According to PBEsol, InN in F-43m (-3% biaxial strain in the (001) plane, other dimensions held) has a wavenumber of the lowest-lying optical phonon at the Brillouin zone centre (negative if imaginary) of 495.6 1/cm. At the PBEsol level, Ti2NbVSi4 in Pmmm (-1.5% biaxial strain in the (001) plane) shows a density of electronic states g(E) within roughly 0.2 eV on either side of the Fermi level of 0.588 states/eV per atom, a strain-induced change in total energy of 2.803 meV atom⁻¹ and an average of the two in-plane principal stresses (tension taken as positive) of -2.099 GPa. According to PBEsol, Li2MnO2 in P-3m1 has a wavenumber of the lowest-lying optical phonon at the Brillouin zone centre (negative if imaginary) of 159.7 1/cm. At the PBEsol level, SrSi2 in P6/mmm shows a wavenumber of the lowest-lying optical phonon at the Brillouin zone centre (negative if imaginary) of 14.46 1/cm. According to PBE, GeO2 in C2/c has a closest interatomic contact involving germanium of 1.737 angstrom. At the rev-vdW-DF2 level, WReS2Se2 in P-6m2 (+0.75% biaxial strain in the (0001) plane) shows a density of electronic states g(E) within roughly 0.2 eV on either side of the Fermi level of 0.432 states/eV per atom, a strain-induced change in total energy of 1.255 meV atom⁻¹ and an average of the two in-plane principal stresses (tension taken as positive) of 1.276 GPa. At the PBEsol level, ZrMoCN in P3m1 (-3% uniaxial strain along [0001]) shows an atomic volume of 11 Å^3/atom. According to LDA, Ta2V3Si in P63/mmc (remark: doubtful: it includes the strain energy of another functional's geometry) has a heat of formation of -0.4 eV atom⁻¹.